Crystal, Space group, System, Method, Remark, Result
O-enriched TiN(001)/monoclinic HfO2(010)/TiN(001) heterostructure (O excess of 7.5 nm⁻²), -, added O atom (bonded to 5 Ti at 2.09 to 2.23 Å; 2.4 Å into the electrode from the electrode's outer plane) at interstitial O (2.4 Å into the electrode from the electrode's outer plane) in a stack, r2SCAN ΔSCF, atoms' shifts narrowly missed their lab check; one small model of the interface; includes a wider rearrangement of the stack; the shift's zero is unsure by a few tenths of an eV; includes this model's interface dipole, core-level O 1s binding-energy shift (relative to the mean line 3 to 5.5 Å from the metal in the monoclinic HfO2(010) without the defect) 0.23 eV
Al2O3 on InGaZn4O7 (both amorphous), -, O atom (bonded to 1 H at 0.99 Å and 2 Al at 1.78 to 1.85 Å; bonded to the added H; 2.4 Å into the amorphous Al2O3 from the interface) at an O vacancy with added H (charge +3; 2.6 Å into the amorphous Al2O3 from the interface) in a stack, PBEsol ΔSCF on HSE06 geometries, atoms' shifts narrowly missed their lab check; one small model of the interface; includes a wider rearrangement of the stack; atoms move off their sites; the passivant doesn't stay bonded at the defect, core-level O 1s binding-energy shift (relative to the same atom without the defect) 2.30 eV; initial-state part of the O 1s shift (relative to the same atom without the defect) 1.74 eV; final-state (screening) part of the O 1s shift (relative to the same atom without the defect) 0.56 eV
wurtzite ZnO, P63mc, "Cu on Zn's site next to Ga on Zn's site, charge 0, atom: O with 1 Ga at 1.83 Å, 2 Zn at 1.97 Å and 1 Cu at 2.38 Å, 1.8 Å from the defect", r2SCAN ΔSCF, such values missed their lab check, core-level O 1s binding-energy shift (relative to the perfect crystal) 0.01 eV; initial-state part of the O 1s shift (relative to the perfect crystal) 0.02 eV; final-state (screening) part of the O 1s shift (relative to the perfect crystal) -0.01 eV
(101) surface of α-cristobalite SiO2 with a single-silanol density of 4.9 nm⁻², -, "O atom (in C7H17HfN2O2; bonded to C and Hf; one of 2 alike) of the adsorbed product of the step O-Hf(NEtMe)3* + HCOOH → O-Hf(NEtMe)2(O2CH)* + HNEtMe (earlier: Hf(NEtMe)4 binds at O-H and loses NEtMe as HNEtMe), surface coverage 0.61 nm⁻²", PBEsol ΔSCF on r2SCAN+rVV10 geometries, "not checked against measurements; the product may have lower forms; less sure, as electrons probably drifted into a level that the hole pulls down", core-level O 1s binding-energy shift (relative to O bonded to C in gaseous HCOOH) -0.49 eV